Simulation summary

Crystal; Space group; Theory; Result
TiPt4Al3; I4/mmm; GGA-PBEsol; electronic density of states near the Fermi level (within about 0.2 eV) 0.443 states/eV per atom
antifluorite lithium sulfide; -; GGA-PBEsol; calculated E_g (direct) 4.214 eV